palladium disulfide (No. 61), biaxially strained by +2% in the (001) plane by PBE+D3(BJ) → D(E) averaged from about 0.4 eV below to about 0.4 eV above EF 0.319 states/eV per atom, mean in-plane stress σ∥ (positive = tensile) 1.990 GPa
Re₂K₃OBr₁₀ (No. 139) by GGA-PBEsol → lattice constant a 7.379 angstrom, lattice constant c 17.68 angstrom, ρ 4.502 g/cm³, mean nearest-neighbour distance 2.567 angstrom